Calculated properties

1. FrVS2 (space group C2/c): r2SCAN+rVV10 mean atomic volume 30.4 Å3/atom
2. O9 Ra3 Y4 (space group R32): r²SCAN mean atomic volume 17.5 Å3/atom
3. Cl1 Eu1 Mo1 O4 (space group P-1): r²SCAN mean atomic volume 18.2 Å3/atom
4. Ir1 K3 O3 (space group P6_3/mmc): r²SCAN mean atomic volume 21.5 Å3/atom